Simulation summary

r2SCAN gives gallium substituting for germanium (site 7 of 10) in Ge$_5$Si [P3m1] (x_Ga = 2.5%) (remark: doubtful) a total spin moment m$_s$ of the cell of 0.328 μB and a maximum atom-resolved spin moment of 0.022 μB.
PBE predicts that a neutral silicon vacancy (site 1 of 2) in GeSi$_2$N$_4$ [P2$_1$/m] (28 atoms/cell) (remark: doubtful: the moment doesn't fit the electron count, so bands are partly filled on this k-mesh) has a total spin moment m$_s$ of the cell of 2.984 μB and a maximum atom-resolved spin moment of 0.667 μB.
AM05 gives a neutral silver-on-scandium antisite defect in ScAgO$_2$ [P6$_3$/mmc] (32 atoms/cell) (remark: doubtful: the moment doesn't fit the electron count, so bands are partly filled on this k-mesh) a total spin moment m$_s$ of the cell of 1.626 μB and a maximum atom-resolved spin moment of 0.492 μB.
PBE gives a neutral silicon vacancy (site 1 of 2) in ordered Ge$_{0.5}$Si$_{2.5}$N$_4$ [I$\bar{4}$] (28 atoms/cell) a total spin moment m$_s$ of the cell of 4 μB and a maximum atom-resolved spin moment of 0.480 μB.
r2SCAN gives selenium substituting for arsenic in chalcopyrite BeSiAs$_2$ [I$\bar{4}$2d] (substituted fraction x = 1/16) (remark: doubtful) a total spin moment m$_s$ of the cell of 0.331 μB and a maximum atom-resolved spin moment of 0.029 μB.
PBE+D3 predicts that P substituting for S in In2Ga2SSe3 [P3m1] (1 in 4) (remark: doubtful) has a total spin moment m$_s$ of the cell of 0.197 μB and a maximum atom-resolved spin moment of 0.030 μB.
PBE gives zinc substituting for lithium in Li$_2$IrReO$_6$ [R$\bar{3}$] (x_Zn = 12.5%) (remark: doubtful) a total spin moment m$_s$ of the cell of 0.298 μB and a maximum atom-resolved spin moment of 0.026 μB.
PBE+D3(BJ) predicts that iron substituting for gallium in ordered In$_{0.5}$Ga$_{0.5}$Se [P$\bar{3}$m1] (doped with 12.5% iron and biaxially strained by -1.2% in the (0001) plane) (remark: doubtful) has a total spin moment m$_s$ of the cell of 3 μB and a maximum atom-resolved spin moment of 2.783 μB.
WC gives Sb substituting for Mg (site 2 of 3) in Mg3Cd3SeTe5 [P3m1] (1 in 9) (remark: doubtful: the moment doesn't fit the electron count, so bands are partly filled on this k-mesh) a total spin moment m$_s$ of the cell of 0.778 μB and a maximum atom-resolved spin moment of 0.205 μB.
PBEsol predicts that a neutral oxygen vacancy in Li$_8$CeO$_6$ [R$\bar{3}$] (30 atoms/cell) (remark: doubtful) has a total spin moment m$_s$ of the cell of 0.278 μB and a maximum atom-resolved spin moment of 0.207 μB.
PBE+D3(BJ) gives Te substituting for Br in SbSBr [Pnma] (1 in 8) a total spin moment m$_s$ of the cell of 0.928 μB and a maximum atom-resolved spin moment of 0.332 μB.
LDA predicts that V substituting for Ti in ZrTiN2 [R-3m] (25% V) (remark: doubtful) has a total spin moment m$_s$ of the cell of 0.000 μB.
PBEsol predicts that zinc substituting for gallium (site 2 of 2) in defect chalcopyrite MnGa$_2$S$_4$ (x_Zn = 25%) has a total spin moment m$_s$ of the cell of 9 μB and a maximum atom-resolved spin moment of 4.190 μB.
r2SCAN gives gold substituting for nickel in Na$_2$NiO$_2$ [C2/m] (substituted fraction x = 1/7) a total spin moment m$_s$ of the cell of 1 μB and a maximum atom-resolved spin moment of 0.414 μB.
PBE+D3(BJ) predicts that the neutral hydrogen interstitial in Al$_5$BP$_6$ [Cm] (36 atoms/cell) has a total spin moment m$_s$ of the cell of 1 μB and a maximum atom-resolved spin moment of 0.694 μB.
LDA gives a neutral Zn-on-Se antisite in Zn2SeTe [R3m] (28-atom cell) a total spin moment m$_s$ of the cell of 0.000 μB and a maximum atom-resolved spin moment of 0.000 μB.
PBE gives a neutral O vacancy (next to 2 Ta) in K2TaNbO6 [P4/mmm] (30-atom cell) (remark: doubtful: the moment doesn't fit the electron count, so bands are partly filled on this k-mesh) a total spin moment m$_s$ of the cell of 0.699 μB and a maximum atom-resolved spin moment of 0.180 μB.
PBEsol predicts that sulfur substituting for bromine in rock-salt RbBr (x_S = 25%) has a total spin moment m$_s$ of the cell of 1 μB and a maximum atom-resolved spin moment of 0.455 μB.
PBE predicts that lead substituting for indium in CuPt-ordered In$_{0.5}$Ga$_{0.5}$P [R3m] (substituted fraction x = 1/7) (remark: doubtful) has a total spin moment m$_s$ of the cell of 0.411 μB and a maximum atom-resolved spin moment of 0.044 μB.
PBE gives sulfur substituting for bromine in LiCrPBr [P3m1] (substituted fraction x = 1/9) a total spin moment m$_s$ of the cell of 26 μB and a maximum atom-resolved spin moment of 3.386 μB.
vdW-DF-cx gives a neutral oxygen vacancy (site 6 of 6) in Pb$_3$ZrTi$_2$O$_9$ [P4mm] (30 atoms/cell) a total spin moment m$_s$ of the cell of 0.051 μB and a maximum atom-resolved spin moment of 0.030 μB.
PBE+D3 predicts that bismuth substituting for selenium in ordered ZnS$_{0.5}$Se$_{0.5}$ [P$\bar{4}$m2] (-0.8% (001) epitaxial strain, dopant fraction 1/8) (remark: doubtful: the moment doesn't fit the electron count, so bands are partly filled on this k-mesh) has a total spin moment m$_s$ of the cell of 0.556 μB and a maximum atom-resolved spin moment of 0.103 μB.
PBE gives nitrogen substituting for oxygen (next to 2 Ca and 4 Cd) in CaCd$_5$O$_6$ [C2/m] (substituted fraction x = 1/12) a total spin moment m$_s$ of the cell of 1.023 μB and a maximum atom-resolved spin moment of 0.380 μB.
PBEsol predicts that a neutral tellurium-on-thallium antisite defect in Mo$_3$TlTe$_3$ [P6$_3$/m] (28 atoms/cell) (remark: doubtful: the moment doesn't fit the electron count, so bands are partly filled on this k-mesh) has a total spin moment m$_s$ of the cell of 1.596 μB and a maximum atom-resolved spin moment of 0.343 μB.